First-principles data

- R-3m GaGeTe(0001)/Fm-3m GeTe(111) heterojunction: r2SCAN+rVV10 with HSE06 band edges ΔE<sub>v</sub> (GaGeTe relative to GeTe) -0.424 eV, ΔE<sub>c</sub> (GaGeTe relative to GeTe) 0.0980 eV
- P4mm BaTiO<sub>3</sub>(110)/Pmc2<sub>1</sub> ScAlN<sub>2</sub>(010) [wurtzite (10-10)] heterojunction, fit 2: r2SCAN+rVV10 with HSE06 band edges ΔE<sub>v</sub> (BaTiO<sub>3</sub> relative to ScAlN<sub>2</sub>) -2.42 eV, ΔE<sub>c</sub> (BaTiO<sub>3</sub> relative to ScAlN<sub>2</sub>) -3.35 eV
- Fm-3m K<sub>2</sub>O(110)/Ia-3 Dy<sub>2</sub>O<sub>3</sub>(110) heterojunction: r2SCAN+rVV10 with HSE06 band edges (remark: 4f levels left out) ΔE<sub>v</sub> (K<sub>2</sub>O relative to Dy<sub>2</sub>O<sub>3</sub>) 1.47 eV, ΔE<sub>c</sub> (K<sub>2</sub>O relative to Dy<sub>2</sub>O<sub>3</sub>) -0.807 eV
- C2/c PrNbO<sub>4</sub>(22-1)/Fd-3m Ge(111) heterojunction: r2SCAN+rVV10 with HSE06 band edges (remark: 4f levels left out) ΔE<sub>v</sub> (PrNbO<sub>4</sub> relative to Ge) -4.33 eV, ΔE<sub>c</sub> (PrNbO<sub>4</sub> relative to Ge) 0.236 eV
- P6<sub>3</sub>mc AlN(10-10)/Cm InGa<sub>3</sub>N<sub>4</sub>(010) [wurtzite (11-20)] heterojunction: r2SCAN+rVV10 with HSE06 band edges ΔE<sub>v</sub> (AlN relative to InGa<sub>3</sub>N<sub>4</sub>) -0.743 eV, ΔE<sub>c</sub> (AlN relative to InGa<sub>3</sub>N<sub>4</sub>) 2.71 eV
- P31c Si<sub>3</sub>N<sub>4</sub>(10-10)/Fm-3m Rb<sub>2</sub>O(110) heterojunction: r2SCAN+rVV10 with HSE06 band edges ΔE<sub>v</sub> (Si<sub>3</sub>N<sub>4</sub> relative to Rb<sub>2</sub>O) -0.474 eV, ΔE<sub>c</sub> (Si<sub>3</sub>N<sub>4</sub> relative to Rb<sub>2</sub>O) 2.92 eV
- F-43m BN(110)/R-3m Sb<sub>2</sub>Te<sub>3</sub>(0001) heterojunction: r2SCAN+rVV10 with HSE06 band edges ΔE<sub>v</sub> (BN relative to Sb<sub>2</sub>Te<sub>3</sub>) -3.08 eV, ΔE<sub>c</sub> (BN relative to Sb<sub>2</sub>Te<sub>3</sub>) 2.50 eV
- I4<sub>1</sub>/amd TaBO<sub>4</sub>(110)/Cmcm SnSe(010) heterojunction: r2SCAN+rVV10 with HSE06 band edges ΔE<sub>v</sub> (TaBO<sub>4</sub> relative to SnSe) -4.74 eV, ΔE<sub>c</sub> (TaBO<sub>4</sub> relative to SnSe) 0.0629 eV
- Cmcm BaPdS2(110) on P63/mmc WS2(0001): r2SCAN+rVV10 with HSE06 band edges ΔE<sub>v</sub> (BaPdS<sub>2</sub> relative to WS<sub>2</sub>) 0.560 eV, ΔE<sub>c</sub> (BaPdS<sub>2</sub> relative to WS<sub>2</sub>) 0.259 eV
- Fm-3m SrF2(111) on R-3c Al2O3(01-12), fit 2: r2SCAN+rVV10 with HSE06 band edges ΔE<sub>v</sub> (SrF<sub>2</sub> relative to Al<sub>2</sub>O<sub>3</sub>) -2.82 eV, ΔE<sub>c</sub> (SrF<sub>2</sub> relative to Al<sub>2</sub>O<sub>3</sub>) -1.94 eV
- P6<sub>3</sub>/mmc SrCuAs(0001)/R-3c Al<sub>2</sub>O<sub>3</sub>(0001) heterojunction: r2SCAN+rVV10 with HSE06 band edges ΔE<sub>v</sub> (SrCuAs relative to Al<sub>2</sub>O<sub>3</sub>) 5.67 eV, ΔE<sub>c</sub> (SrCuAs relative to Al<sub>2</sub>O<sub>3</sub>) -2.00 eV
- Pnma SrZrO3(010) on Pm-3m BaZrO3(100): r2SCAN+rVV10 with HSE06 band edges ΔE<sub>v</sub> (SrZrO<sub>3</sub> relative to BaZrO<sub>3</sub>) -0.335 eV, ΔE<sub>c</sub> (SrZrO<sub>3</sub> relative to BaZrO<sub>3</sub>) 0.289 eV
- Pm-3m SrTiO<sub>3</sub>(100)/P4/nmm Bi<sub>2</sub>OS<sub>2</sub>(001) heterojunction: r2SCAN+rVV10 with HSE06 band edges ΔE<sub>v</sub> (SrTiO<sub>3</sub> relative to Bi<sub>2</sub>OS<sub>2</sub>) -1.82 eV, ΔE<sub>c</sub> (SrTiO<sub>3</sub> relative to Bi<sub>2</sub>OS<sub>2</sub>) 0.575 eV
- R-3m SrCN2(01-12) on Fm-3m BaSe(100): r2SCAN+rVV10 with HSE06 band edges ΔE<sub>v</sub> (SrCN<sub>2</sub> relative to BaSe) -0.632 eV, ΔE<sub>c</sub> (SrCN<sub>2</sub> relative to BaSe) 1.11 eV
- Fm-3m PbTe(111)/Cmc2<sub>1</sub> Cs<sub>2</sub>Se<sub>3</sub>(110) heterojunction: r2SCAN+rVV10 with HSE06 band edges ΔE<sub>v</sub> (PbTe relative to Cs<sub>2</sub>Se<sub>3</sub>) 0.487 eV, ΔE<sub>c</sub> (PbTe relative to Cs<sub>2</sub>Se<sub>3</sub>) -0.766 eV
- P-6m2 GaSe(0001) on R-3m CaUO4(01-12): r2SCAN+rVV10 with HSE06 band edges ΔE<sub>v</sub> (GaSe relative to CaUO<sub>4</sub>) 1.72 eV, ΔE<sub>c</sub> (GaSe relative to CaUO<sub>4</sub>) -0.0888 eV
- R-3m NaErS2(10-14) on P-4m2 Ga2AsP(001) [zincblende (100)]: r2SCAN+rVV10 with HSE06 band edges (remark: 4f levels left out) ΔE<sub>v</sub> (NaErS<sub>2</sub> relative to Ga<sub>2</sub>AsP) -1.97 eV, ΔE<sub>c</sub> (NaErS<sub>2</sub> relative to Ga<sub>2</sub>AsP) -0.591 eV
- Pm-3m KMgH<sub>3</sub>(110)/Pm-3m BaSnO<sub>3</sub>(110) heterojunction, fit 2: r2SCAN+rVV10 with HSE06 band edges ΔE<sub>v</sub> (KMgH<sub>3</sub> relative to BaSnO<sub>3</sub>) 1.11 eV, ΔE<sub>c</sub> (KMgH<sub>3</sub> relative to BaSnO<sub>3</sub>) 2.14 eV
- Cmce BaSiN<sub>2</sub>(010)/Fdd2 Au<sub>2</sub>O<sub>3</sub>(010) heterojunction: r2SCAN+rVV10 with HSE06 band edges ΔE<sub>v</sub> (BaSiN<sub>2</sub> relative to Au<sub>2</sub>O<sub>3</sub>) 0.757 eV, ΔE<sub>c</sub> (BaSiN<sub>2</sub> relative to Au<sub>2</sub>O<sub>3</sub>) 2.39 eV
- Fm-3m Mg<sub>2</sub>Sn(110)/Fm-3m TbN(100) heterojunction, fit 2: r2SCAN+rVV10 with HSE06 band edges (remark: 4f levels left out) ΔE<sub>v</sub> (Mg<sub>2</sub>Sn relative to TbN) 1.08 eV, ΔE<sub>c</sub> (Mg<sub>2</sub>Sn relative to TbN) 0.396 eV
- Pnma LaGaO<sub>3</sub>(100)/Pnma LaRhO<sub>3</sub>(100) heterojunction: r2SCAN+rVV10 with HSE06 band edges ΔE<sub>v</sub> (LaGaO<sub>3</sub> relative to LaRhO<sub>3</sub>) -1.52 eV, ΔE<sub>c</sub> (LaGaO<sub>3</sub> relative to LaRhO<sub>3</sub>) 1.84 eV
- P-3m1 SrMg<sub>2</sub>Sb<sub>2</sub>(0001)/P4<sub>2</sub>/mnm SnO<sub>2</sub>(100) heterojunction: r2SCAN+rVV10 with HSE06 band edges ΔE<sub>v</sub> (SrMg<sub>2</sub>Sb<sub>2</sub> relative to SnO<sub>2</sub>) 3.26 eV, ΔE<sub>c</sub> (SrMg<sub>2</sub>Sb<sub>2</sub> relative to SnO<sub>2</sub>) 1.70 eV
- P-43m Cu<sub>3</sub>TaSe<sub>4</sub>(100)/I4<sub>1</sub>/a BaMoO<sub>4</sub>(001) heterojunction: r2SCAN+rVV10 with HSE06 band edges ΔE<sub>v</sub> (Cu<sub>3</sub>TaSe<sub>4</sub> relative to BaMoO<sub>4</sub>) 2.94 eV, ΔE<sub>c</sub> (Cu<sub>3</sub>TaSe<sub>4</sub> relative to BaMoO<sub>4</sub>) -0.191 eV
- F-43m CdTe(110)/I4<sub>1</sub>/a HfGeO<sub>4</sub>(001) heterojunction, fit 2: r2SCAN+rVV10 with HSE06 band edges ΔE<sub>v</sub> (CdTe relative to HfGeO<sub>4</sub>) 3.44 eV, ΔE<sub>c</sub> (CdTe relative to HfGeO<sub>4</sub>) -1.51 eV
- R-3m CuCrO2(1-102) on Pm-3m KZnF3(100): r2SCAN+rVV10 with HSE06 band edges ΔE<sub>v</sub> (CuCrO<sub>2</sub> relative to KZnF<sub>3</sub>) 3.21 eV, ΔE<sub>c</sub> (CuCrO<sub>2</sub> relative to KZnF<sub>3</sub>) 0.0895 eV
- P2<sub>1</sub>2<sub>1</sub>2<sub>1</sub> BaGeO<sub>3</sub>(001)/Pnma LaFeO<sub>3</sub>(110) heterojunction: r2SCAN+rVV10 with HSE06 band edges ΔE<sub>v</sub> (BaGeO<sub>3</sub> relative to LaFeO<sub>3</sub>) -0.883 eV, ΔE<sub>c</sub> (BaGeO<sub>3</sub> relative to LaFeO<sub>3</sub>) 0.964 eV
- Fm-3m BaO(100)/P-62m SrP(10-10) heterojunction: r2SCAN+rVV10 with HSE06 band edges ΔE<sub>v</sub> (BaO relative to SrP) -2.45 eV, ΔE<sub>c</sub> (BaO relative to SrP) -0.360 eV
- Fm-3m GeTe(111) on P-3m1 SrZn2P2(0001): r2SCAN+rVV10 with HSE06 band edges ΔE<sub>v</sub> (GeTe relative to SrZn<sub>2</sub>P<sub>2</sub>) 0.122 eV, ΔE<sub>c</sub> (GeTe relative to SrZn<sub>2</sub>P<sub>2</sub>) -1.04 eV
- R3m MoS<sub>2</sub>(0001)/P4/nmm CaHCl(001) heterojunction: r2SCAN+rVV10 with HSE06 band edges ΔE<sub>v</sub> (MoS<sub>2</sub> relative to CaHCl) 1.44 eV, ΔE<sub>c</sub> (MoS<sub>2</sub> relative to CaHCl) -2.07 eV
- F-43m InAs(110) on C2/m As2Te3(201): r2SCAN+rVV10 with HSE06 band edges ΔE<sub>v</sub> (InAs relative to As<sub>2</sub>Te<sub>3</sub>) 0.197 eV, ΔE<sub>c</sub> (InAs relative to As<sub>2</sub>Te<sub>3</sub>) -0.177 eV
- Pmc2<sub>1</sub> InGaN<sub>2</sub>(110) [wurtzite (10-10)]/P4<sub>2</sub>/mnm MgF<sub>2</sub>(101) heterojunction: r2SCAN+rVV10 with HSE06 band edges ΔE<sub>v</sub> (InGaN<sub>2</sub> relative to MgF<sub>2</sub>) 4.62 eV, ΔE<sub>c</sub> (InGaN<sub>2</sub> relative to MgF<sub>2</sub>) -3.42 eV
- P4mm PbTiO<sub>3</sub>(100)/Pm-3m LaAlO<sub>3</sub>(110) heterojunction: r2SCAN+rVV10 with HSE06 band edges ΔE<sub>v</sub> (PbTiO<sub>3</sub> relative to LaAlO<sub>3</sub>) 1.03 eV, ΔE<sub>c</sub> (PbTiO<sub>3</sub> relative to LaAlO<sub>3</sub>) -0.982 eV